We ran r2SCAN meta-GGA on diffusion of interstitial zinc in bulk 2H-MoS2 (space group P6_3/mmc) (q=+2) and found that its migration barrier within the (0 0 1) plane is 0.49 eV. We ran r2SCAN meta-GGA on diffusion of interstitial helium in zincblende ZnSe (space group F-43m) (q=0) and found that its E_mig for 3D diffusion is 0.65 eV. When diffusion of interstitial aluminum in polar orthorhombic HfO2 (q=+1) is calculated with RPA+ on HSE06's orbitals (remark: this method missed its lab check), the E_mig for diffusion along [0 0 1] is 2.12 eV. When diffusion of interstitial platinum in rutile GeO2 (space group P4_2/mnm) (q=+2) is calculated with HSE06 hybrid DFT, the migration barrier height along [0 0 1] is 1.49 eV. We ran HSE06 hybrid DFT on silicon-vacancy-assisted migration of silicon-site indium in diamond-cubic Si (q=0, unpaired electrons: 1) (remark: this method missed its lab check) and found that its barrier to long-range migration in 3D is 2.54 eV. We ran HSE06 hybrid DFT on diffusion of interstitial nitrogen in tetragonal SnO (space group P4/nmm) (q=-1) (remark: In r2SCAN a form with the displaced host atom further from the guest, or the host further rearranged, lies up to 0.5 eV below the lowest compact form) and found that its migration barrier within the (0 0 1) plane is 1.62 eV. When diffusion of interstitial oxygen in 4H-SiC (q=0) is calculated with CCSD(T) embedded in RPA+ (remark: The program warned of gap_may_close; this method missed its lab check), the migration energy within the (0 0 1) plane is 2.91 eV. We ran RPA+ on HSE06's orbitals on diffusion of interstitial hydrogen in zincblende GaSb (q=-1) and found that its barrier to long-range migration in 3D is 0.97 eV. We ran RPA+ on HSE06's orbitals on Cl migration by the interstitial mechanism in C (diamond-cubic, charge +1) (remark: In earlier runs, with the minimum in another orientation, r2SCAN's value in the smaller cell differed from the larger cell's by 0.24 eV; not checked against measurements) and found that its barrier to long-range migration in 3D is 0.87 eV. When nitrogen-vacancy-assisted migration of nitrogen-site arsenic in wurtzite GaN (space group P6_3mc) (q=+1) is calculated with r2SCAN meta-GGA, the E_mig for 3D diffusion is 4.38 eV and the maximum E_saddle among steps that move the dopant is 3.10 eV. When Re migration by the vacancy mechanism in Al (space group Fm-3m) (fcc, on Al's site, paired with a vacancy of Al) is calculated with r2SCAN meta-GGA (remark: The lowest form has the vacancy as far from the guest as the definition allows, so they may repel, and be kept together only by the definition), the E_mig for 3D diffusion is 2.80 eV, the maximum E_saddle among steps that move the dopant is 2.80 eV, the activation energy of the diffusion coefficient is 3.54 eV, the E_f^vac is 0.79 eV and the E_b (solute–vacancy, positive = attractive) is 0.05 eV. We ran HSE06 hybrid DFT on magnesium-vacancy-assisted migration of magnesium-site beryllium in rocksalt MgO (space group Fm-3m) (q=-2) and found that its E_mig for 3D diffusion is 1.91 eV and its maximum E_saddle among steps that move the dopant is 0.36 eV. When diffusion of interstitial zirconium in zincblende GaP (space group F-43m) (q=0, unpaired electrons: 2) is calculated with r2SCAN meta-GGA, the E_mig for 3D diffusion is 1.48 eV. When diffusion of interstitial hydrogen in zincblende InP (q=+1) is calculated with HSE06 hybrid DFT, the barrier to long-range migration in 3D is 1.02 eV. We ran HSE06 on a learned potential's paths on V_O migration in orthorhombic LaScO3 (space group Pnma) (ion charge: -2, path: the easiest) and found that its migration energy barrier is 0.52 eV. We ran r2SCAN meta-GGA on titanium-vacancy-assisted migration of titanium-site aluminum in hcp Ti (space group P6_3/mmc) and found that its migration barrier within the (0 0 1) plane is 0.97 eV, its maximum E_saddle among steps that move the dopant is 0.97 eV, its three-dimensional diffusion barrier (upper limit) is 1.16 eV, its activation energy of the diffusion coefficient is 3.28 eV, its E_f^vac is 2.34 eV and its E_b (solute–vacancy, positive = attractive) is 0.03 eV. In the lab, Ti (β, Im-3m) shows an activation energy of diffusion of 150 kJ/mol (polycrystal, for Al, 1223 to 1573 K, interdiffusion couples). When diffusion of interstitial tungsten in anatase TiO2 (space group I4_1/amd) (q=+4) is calculated with r2SCAN meta-GGA, the E_mig for 3D diffusion is 2.06 eV. We ran RPA+ on r2SCAN's orbitals on diffusion of interstitial bromine in β-Si3N4 (q=-1) (remark: In this method r2SCAN's two structures are level within 0.03 eV, so they probably aren't its own minimum and saddle, and its own barrier may be higher; this method missed its lab check) and found that its E_mig for diffusion along [0 0 1] is 0.01 eV. When diffusion of interstitial arsenic in wurtzite AlN (space group P6_3mc) (q=-1) is calculated with HSE06 hybrid DFT, the E_mig for 3D diffusion is 1.67 eV. We ran HSE06 hybrid DFT on diffusion of interstitial palladium in hexagonal La2O3 (space group P-3m1) (q=0) and found that its migration barrier within the (0 0 1) plane is 0.18 eV. We ran RPA+ on HSE06's orbitals on diffusion of interstitial copper in zincblende ZnTe (q=+1) (remark: this method missed its lab check) and found that its barrier to long-range migration in 3D is 0.22 eV. When V_Sr migration in Sr4Bi2O (space group I4/mmm) (ion charge: 2, path: the easiest) is calculated with r2SCAN+rVV10 on a learned potential's paths, the migration energy barrier is 0.91 eV. When diffusion of interstitial ruthenium in rhombohedral LiTaO3 (space group R3c) (q=+4, unpaired electrons: 2) is calculated with r2SCAN meta-GGA (remark: In r2SCAN the search met a form with two or more host atoms on other elements' sites, 1.9 eV under the path's top), the E_mig for 3D diffusion is 3.15 eV. When diffusion of interstitial cobalt in zincblende BAs (q=+1, unpaired electrons: 2) is calculated with RPA+ on HSE06's orbitals (remark: this method missed its lab check), the barrier to long-range migration in 3D is 1.96 eV.